Computed values

We ran r2SCAN+rVV10 on the band of the Ru-C stretch of CH bonded to two C and Ru (one mode per cell) at the reacting site before the step O-Ru(C5H5)* + H2O → O-Ru(OH)* + CpH (earlier: RuCp2 binds at O-H and loses Cp as CpH) on α-cristobalite SiO2(101) with 4.9 single silanols per nm² (1.6 nm² cell) (remark: not checked against measurements; less sure, as it couples to atoms that were held) and found that its IIR per cell (E ⊥ surface) is 0.3 km/mol.